Computed values

Mg3Cu5 [C222], -1% uniaxial strain along [001] | PET-MAD-S 1.6 (machine-learned potential) | volume 13.9 Å³/atom
CHf2O6 [C2] | revPBE | volume 14.2 Å³/atom
InAlNSb [R3m], at 4 GPa | PET-OMat-S (machine-learned potential) | volume 21.0 Å³/atom
GdZnTl [P63/mmc] | MACE-MPA-0 (machine-learned potential) | volume 23.5 Å³/atom